First-principles data

C3H6N8 (space group P-1, triclinic), external pressure of 1 GPa; r²SCAN+D3(BJ) (remark: doubtful); average electron effective mass: 4.27 m0